DFT results

1. [Ga(H2O)6]³⁺(aq) + C6H6NO6³⁻(aq) ⇌ [Ga(C6H6NO6)(H2O)2](aq) + 4 H2O, ligand, in any protonation state: nitrilotriacetate: LC-ωPBE-D3(BJ)/SMD//B3LYP-D4 with no outer waters (remark: the same calculation in ωB97M-V/SMD missed its lab check; the method's mean absolute error on like measurements is 10.4 log units) log10 of the binding constant at 25 °C 51.8
2. amorphous In-Ga-Zn-O (In:Ga:Zn = 3:2:1), H atom (neighbours In at 1.83 Å (which has 5 O), In at 1.90 Å (5 O); nearest O at 2.40 and 2.44 Å) at interstitial H (charge -1; as H on metal; nearest metals In at 1.8 Å, In at 1.9 Å, Zn at 3.0 Å, In at 3.2 Å and Ga at 3.2 Å): HSE06 on r2SCAN geometries (remark: such values missed their lab check, which had only other elements; a learned potential made the glass; usually not the lowest form at this charge; includes a lasting rearrangement of the glass) quadrupole coupling C_Q of ²H 0.085 MHz, field-gradient asymmetry η 0.03